DFT results

Sn$_8$AuPd, thin film exposing the (010) face, ~12 Å thick, indexed on the ordered crystal's axes, outermost Sn replaced by Bi by rev-vdW-DF2 -> work function 4.11 eV